DFT results

hexagonal KAl₃Ge₂O₉ [P6₃/mmc, no. 194] by r2SCAN -> electron density of states mass 0.47 m_e, effective density of conduction states at 300 K 8e+18 per cm³, distance to the next conduction band 0.79 eV, hole mass 5.5 m_e, hole density of states mass 15 m_e, effective density of valence states at 300 K 1.5e+21 per cm³
orthorhombic Cs₂PdCrS₄ [Fddd, no. 70] by r2SCAN+rVV10 -> electron density of states mass 6.7 m_e, effective density of conduction states at 300 K 4.4e+20 per cm³, distance to the next conduction band 0.00 eV, hole mass 1.9 m_e, hole density of states mass 2.7 m_e, effective density of valence states at 300 K 1.1e+20 per cm³
monoclinic Rb₃GdBr₂Cl₄ [C2, no. 5] by r2SCAN+rVV10 -> electron density of states mass 25 m_e, effective density of conduction states at 300 K 3.2e+21 per cm³, distance to the next conduction band of its spin 0.05 eV, distance to the conduction bottom of the other spin 1.12 eV, hole mass 4.7 m_e, hole density of states mass 7.6 m_e
monoclinic ErYCl₃ [C2/m, no. 12] by r2SCAN+rVV10 -> electron density of states mass 2.4 m_e, effective density of conduction states at 300 K 9.1e+19 per cm³, distance to the next conduction band 0.15 eV, hole mass 3.2 m_e, hole density of states mass 6.6 m_e, effective density of valence states at 300 K 4.3e+20 per cm³